First-principles data

1. Eu₂Zn₃Sn (Pmc2₁): PBE+U net spin moment 2.39 μB per atom
2. MgScAlO₄ (R3m), at 8 GPa: GGA-PBEsol cell parameter a 3.199 angstrom, c-axis lattice parameter 24.46 angstrom, density 3.683 g/cm^3, mean NN distance 1.902 angstrom, shortest bond length from Al to its first coordination sphere 1.830 angstrom, longest Al bond length in the first coordination shell 1.850 angstrom
3. Ti₂CuAl (Pmmm): RPBE (remark: doubtful: it includes the strain energy of another functional's geometry) formation energy from the elements -0.19 eV/atom
4. Nb₅CN₄ (R3̄m), at 3 GPa: r²SCAN cell parameter a 3.127 angstrom, c-axis lattice parameter 38.15 angstrom, density 8.215 g/cm^3, mean NN distance 2.190 angstrom, shortest bond length from C to its first coordination sphere 2.171 angstrom, longest C bond length in the first coordination shell 2.171 angstrom
5. δ-Ga₂O₃: HSE06@PBE calculated Eg 4.15 eV [expt.: Ga2O3 (C2/m): band gap = 4.85 eV (300 K)]
6. HfZr₃O₈ (Pmm2), ε = -2.4% along [010], all other strain components zero: HSE06@PBE calculated Eg 6.21 eV
7. Ga3Al3P4As2 (Pmm2): PET-OMat-S (machine-learned potential) atomic volume 21.8 Å3/atom
8. Pb₃ZrTi₂O₉ (Pm), -0.5% strain applied along the [010] axis: HSE calculated minimum direct band gap 3.531 eV
9. Ru2Cl3Br3 (Amm2), +3% uniaxial strain along [100]: LDA DOS within ~0.2 eV of EF 0.793 states/eV per atom
10. SrHg₂Si₂ (Imm2), (001) plane strained biaxially by +2.4%, remaining dimensions unchanged: SevenNet-l3i5 (machine-learned potential) ΔE vs. the undeformed cell 8.702 meV/atom, mean in-plane stress (negative in compression) 2.329 GPa
11. LiInO₂ (R3̄m), +0.75% strain applied along the [0001] axis: PBE+D3(BJ) ΔE vs. the undeformed cell 0.256 meV/atom, uniaxial stress (+ tensile, − compressive) 0.982 GPa
12. moncheite (PtTe₂), (101̄0)-plane biaxial strain: +1%: LDA (remark: doubtful) mean magnitude of the group velocity on the Fermi surface 5.377 10⁵ m/s